MgCl2 (10-14), ligand transfer Cl* + HI → I* + HCl, which hands I to a top Mg atom (originally bonded to 5 Cl), 1.56 nm² cell
functional: RPBE//r2SCAN+rVV10
remark: not checked against measurements
pre-reaction adsorption energy, negative for a bound state: 0.03 eV
reaction energy from the separated reactants to the separated products: 0.24 eV
reaction energy from the separated reactants to the adsorbed products, before desorption: 0.67 eV

plasma-free (thermal) ALD of Mo on Mo(111) (dosing order: CpMo(NO)(CO)2, O3, H2), doses: 10 Pa for 2 s then 100 Pa for 10 s then 100 Pa for 10 s, with 5 s purges
functional: a mean-field microkinetic model on r2SCAN+rVV10//rev-vdW-DF2 (worse than guessing on published processes)
remark: this model missed its lab check; the precursor already loosens a ligand as it lands; the model has no sink for the precursor's carbon, so any that stays limits growth; no sign that the precursor is stable; saturation is unsure, as dense layers rebuild the surface
upper bound of the ALD temperature window, 50–400 °C scan: 400 °C

gaseous NbPhF4, name: tetrafluoro(phenyl)niobium
functional: G0W0@ωB97X-D3(BJ)//ωB97X-D3(BJ)
remark: not checked against measurements
E_B of occupied level 7 (numbered from the HOMO, degenerate levels grouped): 14.7 eV
E_B of occupied level 8 (numbered from the HOMO, degenerate levels grouped): 14.9 eV
E_B of occupied level 9 (numbered from the HOMO, degenerate levels grouped): 15.0 eV
E_B of occupied level 10 (numbered from the HOMO, degenerate levels grouped): 15.1 eV
E_B of occupied level 11 (numbered from the HOMO, degenerate levels grouped): 15.3 eV
E_B of occupied level 12 (numbered from the HOMO, degenerate levels grouped): 15.5 eV

bare Ru(0001), band of the antisymmetric C-H stretch of CH3 bonded to Ru and Si (2 modes per cell) at the reacting site before the step SiMe3* → SiMe2* + Me* (earlier: SiMe3(NMe2) dissociates at its bond to NMe2), 1.0 nm² cell
functional: DFT (PBEsol)
mean bond distance of the stretching bonds: 1.103 Å

α-cristobalite SiO2(101) slab bearing 4.9 single silanols (≡Si-OH) per square nanometer of surface, band of the Si-O stretch of O bonded to Hf and Si (mixed with the Hf-O stretch of O bonded to Hf and Si; one mode per cell) at the reacting site after the step O-HfI3* + H → O-HfI2* + HI (earlier: HfI4 binds at O-H and loses I as HI), 1.6 nm² cell
functional: rev-vdW-DF2
remark: the product may have lower forms
mean bond distance of the stretching bonds: 1.624 Å

a single V adatom on Si(111), with one F on each top Si atom
functional: transition-state theory on HSE06//r2SCAN+rVV10 with r2SCAN+rVV10's prefactor
remark: the same calculation in r2SCAN+rVV10 missed its lab check on barriers; the program warned about an electronic state; an idealized termination
hop frequency per pathway in the easiest direction at 25 °C: 1.5e+09 s⁻¹
hop frequency per pathway in the easiest direction at 100 °C: 7.2e+09 s⁻¹
hop frequency per pathway in the easiest direction at 250 °C: 4.5e+10 s⁻¹
hop frequency per pathway in the easiest direction at 400 °C: 1.2e+11 s⁻¹

SiH3 adsorbed on Si-terminated MnP-type RhSi(011) (axes b < a < c) precovered with 10.1 F per nm², 1.58 nm² cell
functional: RPBE//rev-vdW-DF2
remark: the same calculation in rev-vdW-DF2 missed its lab check on clean surfaces; the surface itself rearranges; the layer rearranges into a lower form than its reference; the layer has a lower arrangement that the search missed; may include a further rebuilding of the surface
reaction energy of formation from gaseous SiH4 and gaseous H2: -0.54 eV

uncoated rutile-phase TiO2(110), ordered monolayer of the alcohol C8H18O (R-OH → RO* + H*, R = octyl, H* on a surface anion), 5.23 molecules per nm², 2 per cell
functional: r2SCAN+rVV10 on rev-vdW-DF2 geometries
remark: this kind of calculation missed its lab check; sensitive to the slab's thickness; such changes were mostly too negative; protons moved, so the layer isn't quite the equation's product
surface-dipole contribution to the work function change on coating (vacuum-level step, no band bending): -2.15 eV

(0001) face of alpha-phase Al2O3, hydroxylated to 5.1 terminally bound and 5.1 bridge-bonded OH per nm², surface O atom (bonded to 3 Al; accepting an H bond from N; 2.4 Å below the adsorbate-free surface's top heavy atom) beside reacted NH3 (turned into NH4 (with H from the slab, with no bond to the surface)), coverage 0.73 per nm²
functional: r2SCAN+rVV10
remark: other products may be lower
shortest O-Al bond distance: 1.75 Å
longest O–Al bond length: 1.88 Å
acceptor···H separation in the H bond accepted from N–H: 2.26 Å

β-Si3N4(0001) surface with 6.0 OH and 6.0 NH groups per nm², N atom (in C11H24HfN3; bonded to 2 C and Hf; N-C 1.45 Å, N-Hf 2.12 Å) of reacted HfCp(NMe2)3 (turned into C11H24HfN3 (with H from the slab, on O)), coverage 0.67 per nm²
functional: r2SCAN ΔSCF on r2SCAN+rVV10 geometries
remark: not checked against measurements; the surface is metastable, as it has a lower form; other products may be lower
N 1s core-level shift (CLS) vs. N bonded to 2 C and Hf in gas-phase CpHf(NMe2)3, averaged over 3 such atoms: -0.38 eV
ΔE_IS(N 1s) relative to N bonded to 2 C and Hf in gaseous HfCp(NMe2)3, averaged over 3 such atoms: 0.36 eV
final-state component of the N 1s XPS shift relative to N with 2 C and Hf neighbors in gaseous cyclopentadienyltris(dimethylamido)hafnium, a mean over 3 such atoms: -0.74 eV

the reaction H2* + Br* → HBr* + H* on Al-terminated D023-ZrAl3(110)
functional: RPBE//rev-vdW-DF2
remark: not checked against measurements
surface reaction energy ΔE, each adsorbate in its own cell: 1.44 eV

short-circuited Re(0001)/ZrO2(001)/Re(0001) capacitor with a polar Pca2_1 film, 8 cation planes thick, hcp Re strained to fit the film, abrupt single-domain model, polarization counted from cubic fluorite
functional: self-consistent HSE06 on r2SCAN+rVV10 geometries
remark: the same calculation in HSE06 missed its lab check; the electrode is strained by up to 6.0%; a hybrid is unreliable in the metal
electron injection barrier at the electrode from which the polarization points away: 1.81 eV
Φ_n (P pointing toward the interface): 2.81 eV
hole Schottky barrier height with polarization pointing away from the interface: 3.77 eV
hole injection barrier at the electrode to which the polarization points: 2.76 eV